Computed values

| Compound | Symmetry | Case | Functional | Remark | Result |
|---|---|---|---|---|---|
| LiYLuF7 | Amm2 | - | PET-MAD-S 1.6+D3(BJ) (machine-learned potential) | - | volume 16.2 Å^3/atom |
| Hf2VS3Se3 | P3m1 | constrained to the Hf2SnS3Se3 lattice | optB88-vdW | - | magnetic moment per atom 0.12 μB per atom |
| Ba5Ga | P4/mmm | - | MACE-MPA-0 (machine-learned potential) | - | bulk modulus B0 13 GPa |
| Bi4Sb2S3 | P-3m1 | - | r2SCAN+D3(BJ) | - | volume 28.4 Å^3/atom |
| PtIr2Cu3 | P-6m2 | biaxial ε∥ = +2.25%, (0001) plane | MACE-MPA-0 (machine-learned potential) | - | softest optical mode frequency at q = 0 (negative if unstable) 44.69 cm-1 |
| BeCdSi2As4 | I-4 | uniaxial strain ∥ [001]: -1.5% | r2SCAN | without LO-TO splitting | highest phonon wavenumber at q = 0 (without LO–TO splitting) 471 cm-1 |
| Sr2RuH6 | Fm-3m | - | PBEsol+DMFT | - | highest long-lived on-site d-electron moment in the paramagnetic (PM) phase 0.000 Bohr magnetons; maximum instantaneous local moment of a d shell 1.187 Bohr magnetons |
| GaAlBSb3 | Imm2 | - | PBEsol+D3(BJ)-ATM | - | softest optical mode frequency at q = 0 (negative if unstable) 47.64 cm-1 |